DFT results

MACE-MPA-0 (machine-learned potential) predicts that a (11-20)-oriented CoPd surface (space group P-6m2, No. 187) (5.3 Å thin film) has a surface formation energy of 1.64 J/m².
SCAN gives neutral V_O (site 1 of 3) in RuIr3O8 (space group Cmmm, No. 65) (supercell size: 24 atoms) a near-Fermi-level density of states (DOS, window half-width ≈ 0.4 eV) of 0.462 states/eV per atom.
PBEsol gives a (0001)-oriented Cu2HfP2 surface (space group P-3m1, No. 164) (12.2 Å thin film) a surface formation energy of 0.77 J/m².
HSE06@PBE predicts that InGa3Al2N6 (space group Cm) has a computed maximum bandgap in the neighbourhood of the Fermi energy of 2.799 eV and a computed gap between the highest occupied and lowest unoccupied levels of 2.799 eV.
PBEsol gives neutral V_In in wolframite indium orthotantalate (space group P2/c, No. 13) (supercell size: 24 atoms) a net μ_spin per cell of 3 μB and a maximum atom-resolved spin moment of 0.560 μB.
PBE0 predicts that a neutral O vacancy (4-fold site) in SnSiO4 (space group Cmmm) (24-atom cell) has a computed maximum bandgap in the neighbourhood of the Fermi energy of 4.093 eV and a computed gap between the highest occupied and lowest unoccupied levels of 4.093 eV.
PBE gives a (010)-oriented MnVP2 surface (space group Pmn21, No. 31) (10.6 Å thin film) (remark: doubtful: it includes the strain energy of another functional's geometry) a surface formation energy of 2.45 J/m².
HSE06@PBE gives a (010) film of ZrO2 (about 10 Å thick, with S for the outermost O) an ionization energy of 7.62 eV.